| Compound | Symmetry | System | Theory | Result |
|---|---|---|---|---|
| wurtzite GeSi | - | carriers: holes | PBEsol, with HSE06's band energies | acoustic-phonon contribution to the hole resistivity, to the nearest 5% 30 %; density of states effective mass m*d of holes from HSE06 bands 0.28 m_0 |
| Be3MgSe4 | P-4m2, tetragonal | carriers: holes | PBEsol, with HSE06's band energies | acoustic-phonon contribution to the hole resistivity, to the nearest 5% 5 %; density of states effective mass m*d of holes from HSE06 bands 0.79 m_0 |
| Mo2SeS3 | P3m1, trigonal | - | PBEsol, with HSE06's band energies | acoustic-phonon contribution to the hole resistivity, to the nearest 5% 50 %; hole transport lifetime τtr 130 fs; mobility of holes in the c direction for tetragonal, trigonal or hexagonal symmetry 160 cm² V⁻¹ s⁻¹; hole mobility μh along the most favorable axis, calculated with full matrix elements 410 cm² V⁻¹ s⁻¹; thermopower magnitude at a hole density of 10¹⁸ cm⁻³ from the same model 390 μV/K; density of states effective mass m*d of holes from HSE06 bands 0.70 m_0 |
| molybdenum(IV) sulfide | P6_3/mmc, hexagonal | - | PBEsol, with HSE06's band energies | acoustic-phonon contribution to the hole resistivity, to the nearest 5% 70 %; hole transport lifetime τtr 240 fs; mobility of holes in the c direction for tetragonal, trigonal or hexagonal symmetry 350 cm² V⁻¹ s⁻¹; hole mobility μh along the most favorable axis, calculated with full matrix elements 830 cm² V⁻¹ s⁻¹; thermopower magnitude at a hole density of 10¹⁸ cm⁻³ from the same model 380 μV/K; density of states effective mass m*d of holes from HSE06 bands 0.63 m_0 |
| AgScSe2 | P-3m1 | carriers: holes | PBEsol, with HSE06's band energies | acoustic-phonon contribution to the hole resistivity, to the nearest 5% 0.00 %; density of states effective mass m*d of holes from HSE06 bands 0.32 m_0 |
| AlBeMgAgTe4 | I-4, tetragonal | carriers: holes | PBEsol, with HSE06's band energies | acoustic-phonon contribution to the hole resistivity, to the nearest 5% 10 %; density of states effective mass m*d of holes from HSE06 bands 0.70 m_0 |